Formula; Symmetry; Theory; Remark; Result
C22H28Ag2N4O10S2; P-1; r²SCAN+rVV10; -; "elastic constant C11 22.4 GPa; elastic constant C12 15.8 GPa; elastic constant C13 35.5 GPa; elastic constant C22 19.0 GPa; elastic constant C23 19.9 GPa; elastic constant C33 93.2 GPa"
paracostibite cobalt sulfoantimonide; -; r2SCAN; -; "elastic constant C44 70.4 GPa; elastic constant C55 85.2 GPa; elastic constant C66 83.1 GPa"
Ca2OSe; #129; r2SCAN; elastically unstable; "elastic constant C11 35.5 GPa; elastic constant C12 146 GPa; elastic constant C13 25.0 GPa; elastic constant C33 122 GPa; elastic constant C44 25.0 GPa; elastic constant C66 58.3 GPa"
C5H9NO6S; P-1; r²SCAN+rVV10; -; "elastic constant C44 10.6 GPa; elastic constant C55 12.0 GPa; elastic constant C66 8.2 GPa; elastic constant C14 -2.7 GPa; elastic constant C15 -2.4 GPa; elastic constant C16 2.5 GPa"
TbO(OH); P21/m; r2SCAN; -; "elastic constant C11 194 GPa; elastic constant C12 80.3 GPa; elastic constant C13 91.4 GPa; elastic constant C22 192 GPa; elastic constant C23 62.5 GPa; elastic constant C33 211 GPa"
GdVO3; #2; r²SCAN+U; -; "elastic constant C45 7.5 GPa; elastic constant C46 -18.1 GPa; elastic constant C56 -3.9 GPa"
ScRuSi2; #62; r2SCAN; -; "elastic constant C11 285 GPa; elastic constant C12 76.9 GPa; elastic constant C13 50.0 GPa; elastic constant C22 223 GPa; elastic constant C23 94.5 GPa; elastic constant C33 282 GPa"
BaRh5P2; Immm; r2SCAN; -; "elastic constant C11 221 GPa; elastic constant C12 115 GPa; elastic constant C13 108 GPa; elastic constant C22 281 GPa; elastic constant C23 101 GPa; elastic constant C33 186 GPa"
DyRu2Ge2; #139; r2SCAN; -; "elastic constant C11 239 GPa; elastic constant C12 117 GPa; elastic constant C13 103 GPa; elastic constant C33 225 GPa; elastic constant C44 57.8 GPa; elastic constant C66 93.8 GPa"
YTi2Pt9; #123; r2SCAN; -; "elastic constant C11 327 GPa; elastic constant C12 182 GPa; elastic constant C13 178 GPa; elastic constant C33 327 GPa; elastic constant C44 121 GPa; elastic constant C66 128 GPa"
silicon(IV) oxide; #148; r2SCAN; -; "elastic constant C11 60.4 GPa; elastic constant C12 28.2 GPa; elastic constant C13 -10.8 GPa; elastic constant C33 15.0 GPa; elastic constant C44 11.8 GPa; elastic constant C14 -2.6 GPa"
LaFe4Sb12; #204; r2SCAN; -; "elastic constant C11 182 GPa; elastic constant C12 17.5 GPa; elastic constant C44 52.3 GPa"
SrCaPdSi3; #69; r2SCAN; -; "elastic constant C11 176 GPa; elastic constant C12 32.4 GPa; elastic constant C13 58.2 GPa; elastic constant C22 97.1 GPa; elastic constant C23 30.6 GPa; elastic constant C33 172 GPa"
C8H8Br2CoN2S2; C2/c; r²SCAN+rVV10; -; elastic constant C46 2.8 GPa
SnSe; P21/m; r²SCAN+rVV10; -; "elastic constant C44 16.5 GPa; elastic constant C55 16.5 GPa; elastic constant C66 39.1 GPa; elastic constant C15 -4.0 GPa; elastic constant C25 -1.1 GPa; elastic constant C35 -1.4 GPa"
V3AsO9; #9; r2SCAN; -; "elastic constant C11 28.6 GPa; elastic constant C12 8.5 GPa; elastic constant C13 2.8 GPa; elastic constant C22 27.0 GPa; elastic constant C23 3.2 GPa; elastic constant C33 11.4 GPa"